Calculations on BaHfN2 [P4/nmm] with a search for surface states (r2SCAN) yield a theoretical part of the gap that surface states fill of 0.37 eV, a theoretical reach of filled surface states into the gap of 0.00 eV and a theoretical reach of empty surface states into the gap of 0.37 eV.
Calculations on InS [Pnnm] with a search for surface states (r2SCAN) (remark: may differ on a face or cut of like energy) yield a theoretical part of the gap that surface states fill of 0.30 eV, a theoretical reach of filled surface states into the gap of 0.27 eV and a theoretical reach of empty surface states into the gap of 0.03 eV.
Calculations on B3CaGaO7 [Cmme] (face: (2 0 1), atoms: as cut) with a search for surface states (r2SCAN) yield a theoretical part of the gap that surface states fill of 3.10 eV, a theoretical reach of filled surface states into the gap of 0.30 eV and a theoretical reach of empty surface states into the gap of 2.80 eV.
With a search for surface states (r2SCAN), we obtain for CaGaAl3O7 [C2] a theoretical part of the gap that surface states fill of 0.00 eV, a theoretical reach of filled surface states into the gap of 0.00 eV and a theoretical reach of empty surface states into the gap of 0.00 eV.
Calculations on AlIn2Mg3P3Se3 [Pmn2_1] with a search for surface states (r2SCAN+rVV10) yield a theoretical part of the gap that surface states fill of 0.05 eV, a theoretical reach of filled surface states into the gap of 0.05 eV and a theoretical reach of empty surface states into the gap of 0.00 eV.
With a search for surface states (r2SCAN), we obtain for BeS2Zn [I-42d] (remark: may differ on a face or cut of like energy) a theoretical part of the gap that surface states fill of 0.06 eV, a theoretical reach of filled surface states into the gap of 0.00 eV and a theoretical reach of empty surface states into the gap of 0.06 eV.
Calculations on orthorhombic MgSiN2 [Pna21] with a search for surface states (r2SCAN) (remark: may differ on a face or cut of like energy) yield a theoretical part of the gap that surface states fill of 2.05 eV, a theoretical reach of filled surface states into the gap of 0.76 eV and a theoretical reach of empty surface states into the gap of 1.28 eV.
Calculations on Ag2BeS2Se2Si [Pc] with a search for surface states (r2SCAN+rVV10) yield a theoretical part of the gap that surface states fill of 0.07 eV, a theoretical reach of filled surface states into the gap of 0.07 eV and a theoretical reach of empty surface states into the gap of 0.00 eV.